Calculations on NbReS8W2 (Pmm2) (uniaxial [001] strain of +1.6%) with rev-vdW-DF2 yield a volume of 18.3 Å³/atom.